Calculated properties

Compound	Symmetry	Theory	Result
TaMo3Se8	Pmm2	r²SCAN+D3(BJ)	volume per atom 20.8 Å³/atom
Y₄Ba₄SbAs₃	Amm2, #38	MACE-MPA-0 (machine-learned potential)	formation enthalpy -0.88 eV atom⁻¹
PdBaP	P6₃/mmc, #194	HSE06	computed electronic band gap 0.00 eV
FeHfGe	I4/mmm, #139	PBEsol	a-axis length 3.744 angstrom; lattice parameter c 13.12 angstrom; density ρ 11.09 g/cm3; avg. NN distance r_NN 2.545 angstrom; shortest interatomic distance 2.465 angstrom